Simulation summary

* TaVAl (space group Amm2): r²SCAN stiffness coefficient c11 330 GPa, stiffness coefficient c12 109 GPa, stiffness coefficient c13 106 GPa, stiffness coefficient c22 278 GPa, stiffness coefficient c23 114 GPa, stiffness coefficient c33 304 GPa
* gunningite (ZnSO4·H2O): r²SCAN stiffness coefficient c44 26.6 GPa, stiffness coefficient c55 37.8 GPa, stiffness coefficient c66 24.5 GPa, stiffness coefficient c15 -26.2 GPa, stiffness coefficient c25 -9.2 GPa, stiffness coefficient c35 -8.6 GPa
* Ba3Mg2Sb4 (space group No. 12): r²SCAN+rVV10 stiffness coefficient c44 26.7 GPa, stiffness coefficient c55 24.6 GPa, stiffness coefficient c66 19.8 GPa, stiffness coefficient c15 4.3 GPa, stiffness coefficient c25 -2.4 GPa, stiffness coefficient c35 3.5 GPa
* ZnCrSnF6 (space group No. 9): r²SCAN+U stiffness coefficient c11 50.8 GPa, stiffness coefficient c12 22.2 GPa, stiffness coefficient c13 19.3 GPa, stiffness coefficient c22 37.8 GPa, stiffness coefficient c23 16.1 GPa, stiffness coefficient c33 31.2 GPa